Crystal & Space group & System & Functional & Remark & Result \\
\hline
tetragonal molybdenum(VI) oxide & P4/nmm & conduction electrons & r²SCAN + SOC & The undoped crystal's own electrons and holes change the coefficient by 10 μV/K or more up to 10¹⁹ per cm³ at 300 K, up to 10²⁰ at 600 K and up to 10²⁰ at 900 K, and the second set's often at heavier doping and lower temperature too. Those values hang on the gap, and on giving electrons and holes the same relaxation time. r2SCAN usually makes a gap too narrow. HSE06 gives these bands a gap of 0.82 eV & thermopower at 300 K for a doping level of 1e+18 cm⁻³ -194 μV K⁻¹; thermopower at 300 K for a doping level of 1e+19 cm⁻³ -214 μV K⁻¹; thermopower at 300 K for a doping level of 1e+20 cm⁻³ -101 μV K⁻¹; thermopower at 300 K for a doping level of 1e+21 cm⁻³ -13 μV K⁻¹ \\
monoclinic Ca$_2$Sb$_2$O$_2$Se$_3$ & C2/m & holes in the valence band & HSE06 + SOC & - & thermopower at 300 K for a doping level of 1e+18 cm⁻³ 369 μV K⁻¹; thermopower at 300 K for a doping level of 1e+19 cm⁻³ 182 μV K⁻¹; thermopower at 300 K for a doping level of 1e+20 cm⁻³ 56 μV K⁻¹ \\